Q: What does HSE06 give for Ru incorporated on the Al sublattice in α-Al2O3 (charge -2, spin 1/2, about C1 symmetry, nucleus: O with 3 Al at 1.77 to 1.90 Å and 1 Ru at 2.10 Å, 2.1 Å from the atom with the most spin) (remark: this charge is never the stable one)?
A: The isotropic part of the ¹⁷O hyperfine tensor is -4.31 MHz, the ¹⁷O anisotropic hfi parameter (A∥ − a)/2 is -1.22 MHz, the eQV_zz/h at the ¹⁷O nucleus is 2.27 MHz, the quadrupole asymmetry parameter is 0.36 and the Voronoi spin population of the atom is 0.005 electrons.